First-principles data

| crystal | symmetry | system | method | volume [Å3/atom] |
|---|---|---|---|---|
| V$_{2}$Co$_{3}$ | Cmcm, no. 63 | - | PET-OMat-S (machine-learned potential) | 11.5 |
| Ga$_{2}$In$_{2}$B$_{2}$AsSb$_{5}$ | Pmm2, no. 25 | pressurized to 3 GPa | GGA-PBEsol | 24.3 |
| Nb$_{8}$Co$_{4}$SnSb$_{3}$ | Cm, no. 8 | - | MACE-MPA-0 (machine-learned potential) | 17.5 |
| Y$_{3}$Zn$_{2}$Ga | P$\bar{3}$m1, no. 164 | ε$_{biax}$ = +1.6% in the (0001) plane | HSE | 23.6 |